HfTa$_2$Ge$_6$ (C222, #21)
functional: optB88-vdW
density of states within about 0.2 eV of the Fermi level: 0.263 states/eV per atom

orthorhombic SiSe2 (Ibam), -0.75% biaxial strain in the (001) plane
functional: r2SCAN+D3(BJ)
lowest optical phonon at the zone centre (negative if imaginary): 54.70 cm⁻¹

CaAgAs (P$\bar{6}$2m, #189)
functional: PET-MAD-S 1.6 (machine-learned potential)
remark: without LO-TO splitting
highest zone-center phonon: 238 cm-1

B11 TiCu
functional: LDA
remark: doubtful: it includes the strain energy of another functional's geometry
energy relative to the P-6m2 structure: -237.1 meV/atom

La$_2$NiO$_4$ (Fmmm, #69), strained +1.5% in shear between [110] and [001]
functional: PBE
electron effective mass: 0.59 m_e

Rb$_2$PtC$_2$ (P$\bar{3}$m1, #164)
functional: AM05
calculated band gap: 1.07 eV

SiSnO$_4$ (Pmn2$_1$, #31)
functional: PBE
volume: 10.2 Å³/atom

CaAuAs (P63/mmc)
functional: MACE-MPA-0 (machine-learned potential)
lowest optical phonon at the zone centre (negative if imaginary): 33.14 cm⁻¹